We ran DFT (r2SCAN) on BaZn$_2$(PO$_4$)$_2$ (P2$_1$/c) and found that its elastic stiffness C44 is 28.7 GPa, its elastic stiffness C55 is 19.7 GPa, its elastic stiffness C66 is 30.4 GPa, its elastic stiffness C15 is -5.3 GPa, its elastic stiffness C25 is -4.1 GPa and its elastic stiffness C35 is 4.2 GPa.
When Y$_2$MgRuC (P4/mmm) is calculated with DFT (r2SCAN), the elastic stiffness C11 is 206 GPa, the elastic stiffness C12 is 18.2 GPa, the elastic stiffness C13 is 48.1 GPa, the elastic stiffness C33 is 348 GPa, the elastic stiffness C44 is 55.3 GPa and the elastic stiffness C66 is 31.1 GPa.
We ran DFT (r2SCAN) on CsHgInF$_6$ (Imma) and found that its DOS effective mass m$_d$* of the conduction band is 0.62 m_e, its conduction band effective density of states N$_c$ at 300 K is 1.2e+19 per cm³, its splitting between the lowest and second-lowest conduction bands is 2.46 eV, its m$_h$* is 2.6 m_e, its DOS effective mass m*$_{DOS}$ (holes) is 3.0 m_e and its valence band effective density of states N$_v$ at 300 K is 1.3e+20 per cm³.
When Hf$_4$Rh$_5$Pt (C2/m) is calculated with DFT (r2SCAN) (remark: metallic, and in good metals electrons carry most of the heat), the bulk-to-shear modulus ratio is 2.77, the longitudinal acoustic velocity is 4.63 km s⁻¹, the speed of sound (transverse waves) is 2.29 km s⁻¹, the v$_m$ is 2.57 km s⁻¹, the characteristic Debye temperature Θ is 300 K and the minimum lattice thermal conductivity is 0.79 W/mK.